DFT results

crystal & space group & system & method & remark & effective mass of electrons [mₑ] \\
\hline
tetragonal barium peroxide & - & +1% uniaxial strain along [100] & WC & - & 0.55 \\
B$_2$NP & Pmm2 & at 1 GPa & mBJ & - & 0.90 \\
MgZnHgTe$_3$ & Imm2 & +1% biaxial strain in the (001) plane & r2SCAN & - & 0.10 \\
CsCl-type cesium auride & - & -1.2% uniaxial strain along [001] & r²SCAN+D3(BJ) & doubtful & 0.25 \\
GeSi6 & R3m & +1% biaxial strain in the (0001) plane & PBEsol & - & 0.27 \\
tin monoselenide & - & nanosheet, +2% biaxial strain in its plane & PBE & - & 0.18 \\
In5AlP4As2 & Cm & +2% biaxial strain in the (001) plane & PBE+D3(BJ) & - & 0.04 \\
ordered ZnS$_{0.8}$Se$_{0.2}$ & R3m & - & PBE+D3 & - & 0.15 \\
LiScZr$_2$O$_6$ & C2/m & - & r2SCAN & doubtful & 3.27 \\
CuAuRe$_2$O$_8$ & I$\bar{4}$ & - & PBE+U & - & 0.95 \\
ScPb$_2$BiO$_6$ & Fm$\bar{3}$m & - & PBE & - & 0.44 \\
YGaInN$_3$ & P3m1 & on the lattice of YScInN3 & r²SCAN+rVV10 & - & 0.14 \\
InGaO$_3$ & R$\bar{3}$ & +1.6% biaxial strain in the (0001) plane & PBE+D3(BJ) & - & 0.17 \\
ordered Cd$_{0.5}$Zn$_{0.5}$S & R3m & +3.38% shear strain between [11-20] and [1-100] & PBE & doubtful: the differences between the cells may be largely numerical noise or rounding & 0.14 \\
Janus SnSSe & - & - & r2SCAN & - & 0.38 \\
octalithium stannate & R$\bar{3}$ & at 9 GPa & SCAN & - & 0.68 \\